[r2SCAN] low-density amorphous structure of InGaZnO4 at 5.53 grams per cubic centimetre, In atom (bonded to 5 O at 2.03 to 2.27 Å), sample 5, generated by quenching, no defect introduced (remark: such values missed their lab check, which had only other elements; a learned potential made the glass): quadrupole coupling C_Q of ¹¹⁵In = -244 MHz, field-gradient asymmetry η = 0.35